rev-vdW-DF2 run on CH3NC(CH3)(O)NCH3 adsorbed on Ru(0001) (remark: this method missed its lab check) finished: formation energy with CH₄(g), NH₃(g), H₂O(g) and H₂(g) as reference species = 3.14 eV
r2SCAN+rVV10//rev-vdW-DF2 run on CHCN on the (110) surface of molybdenum (remark: the same calculation in rev-vdW-DF2 missed its lab check) finished: E_f [CH₄(g)/NH₃(g)/H₂(g) reference] = 1.79 eV